With HSE06, we obtain for H interstitial near the o-Hf₀.₅Zr₀.₅O₂(100)/a-Al₂O₃ interface (1.4 Å from interface 1 in a-Al₂O₃, bonded to 1 O for q = +1 and to 1 Hf + 1 Zr for q = -1) (remark: one site in one model; a metastable level; the H stays a proton, with its electrons on the stack's own atoms; its depth differs with its charge; this method missed its lab check) a (+1/0) charge transition level above the VBM of orthorhombic Hf₀.₅Zr₀.₅O₂ of 5.24 eV, an E_C − ε(+1/0) for orthorhombic Hf₀.₅Zr₀.₅O₂ of 0.32 eV, a Fermi level above the amorphous Al₂O₃ VBM at which charge states +1 and 0 have equal formation energy of 4.86 eV, an energy from the +1/0 transition level up to the amorphous Al₂O₃ CBM of 0.58 eV, a (0/-1) charge transition level above the VBM of orthorhombic Hf₀.₅Zr₀.₅O₂ of 3.35 eV and an E_C − ε(0/-1) for orthorhombic Hf₀.₅Zr₀.₅O₂ of 2.22 eV.

Calculations on interstitial O near the interface of orthorhombic Hf0.5Zr0.5O2(100) on amorphous SiO2 (4.8 Å into the amorphous SiO2 from interface 1, bonded to 2 Si at charge 0, bonded to 2 Si at charge -2) with r²SCAN (remark: one site in one model; the defect moves or rebonds away from this site; its depth differs with its charge; the same calculation in HSE06 missed its lab check) yield a (0/-2) charge transition level above the VBM of orthorhombic Hf₀.₅Zr₀.₅O₂ of 2.33 eV.